Computed values

Q: What does DFT (r2SCAN) give for Fe$_3$Ni$_2$Rh$_2$ [C2/m, monoclinic]?
A: The minimum Fe–Rh interatomic distance is 2.52 angstrom, the Ni–Ni nearest-neighbor distance is 2.53 angstrom and the Fe–Fe nearest-neighbor distance is 2.54 angstrom.

Q: What does DFT (r2SCAN) give for W2Rh9Pt [P4/mmm]?
A: The minimum W–Rh interatomic distance is 2.62 angstrom, the Rh–Rh nearest-neighbor distance is 2.68 angstrom and the minimum Rh–Pt interatomic distance is 2.72 angstrom.

Task: estimate the r²SCAN+rVV10 result for C$_{12}$H$_{14}$N$_2$S$_6$ [P$\bar{1}$, triclinic].
Answer: minimum C–H interatomic distance 1.09 angstrom, minimum C–N interatomic distance 1.37 angstrom, C–C nearest-neighbor distance 1.38 angstrom and minimum C–S interatomic distance 1.64 angstrom

Q: What does DFT (r2SCAN) give for YInS$_3$ [R$\bar{3}$, rhombohedral]?
A: The minimum In–S interatomic distance is 2.59 angstrom and the minimum Y–S interatomic distance is 2.70 angstrom.

Task: estimate the DFT (r2SCAN) result for NdTbO$_2$(CN$_2$) [P3m1, trigonal].
Answer: minimum C–N interatomic distance 1.23 angstrom, minimum Tb–O interatomic distance 2.27 angstrom and minimum Nd–O interatomic distance 2.31 angstrom

Task: estimate the r²SCAN+rVV10 result for C$_{18}$H$_4$F$_4$N$_4$S$_4$ [P$\bar{1}$, triclinic].
Answer: minimum C–H interatomic distance 1.08 angstrom, minimum C–N interatomic distance 1.30 angstrom, minimum C–F interatomic distance 1.34 angstrom, C–C nearest-neighbor distance 1.35 angstrom and minimum C–S interatomic distance 1.74 angstrom

Task: estimate the r²SCAN+rVV10 result for Tl3Y3UTe8 [R-3m].
Answer: minimum Y–Te interatomic distance 3.08 angstrom, minimum U–Te interatomic distance 3.09 angstrom and minimum Tl–Te interatomic distance 3.42 angstrom

Task: estimate the r²SCAN+rVV10 result for Ba6RhTe2I3 [C2/m].
Answer: minimum Ba–Rh interatomic distance 2.99 angstrom, minimum Ba–Te interatomic distance 3.44 angstrom and minimum Ba–I interatomic distance 3.55 angstrom